Simulation summary

the study of adsorption in HSE06+D4 (starting from r2SCAN's structures) run on (111) NbW surface (Cmmm, no. 65) finished: adsorption energy of CO by HSE06+D4 = -2.88 eV